Simulation summary

Within r2SCAN, H interstitial in amorphous InGaZnO4 (total charge 0, r(Zn–H) = 1.73 Å, r(H···O) = 2.42 Å to the nearest O) (remark: a learned potential made the glass) is found to have a QTAIM charge of H of -0.08 e.
Within r2SCAN, H migration by the interstitial mechanism in RuSi (Pm-3m) (at the highest saddle for diffusion in three dimensions, H next to 3 Ru and 2 Si) is found to have a QTAIM atomic charge q(H) of -0.49 e and a H Bader volume of 3.3 Å³.